DFT results

crystal & symmetry & case & functional & result & experiment \\
\hline
CdHg7Te8 & R3m & - & r²SCAN & a 4.651 Å; c-axis length 91.06 Å; density 7.411 g cm⁻³; average distance from each atom to its closest neighbor 2.846 Å & - \\
In3Ga4SbAs6 & Cm & -2% biaxial strain in the (001) plane & r²SCAN & a 17.96 Å; unit cell dimension b 4.094 Å; c-axis length 10.29 Å; density 5.621 g cm⁻³; average distance from each atom to its closest neighbor 2.496 Å; distance from gallium to the closest atom in its first coordination shell 2.444 Å & - \\
Al4Ga3InN8 & R3m, rhombohedral & - & r²SCAN & a 3.176 Å; c-axis length 62.66 Å; density 4.952 g cm⁻³; average distance from each atom to its closest neighbor 1.915 Å & - \\
chalcopyrite CdSiAs2 & - & at 4 GPa & HSE & a 5.824 Å; c-axis length 10.72 Å; density 5.303 g cm⁻³; average distance from each atom to its closest neighbor 2.394 Å; distance from arsenic to the closest atom in its first coordination shell 2.325 Å; d_max from As to its first coordination shell 2.603 Å & CdSiAs2 (chalcopyrite, I-42d) at ambient pressure: a = 5.884, c = 10.882 Å (298 K), density = 5.12 g/cm³ (298 K, X-ray) \\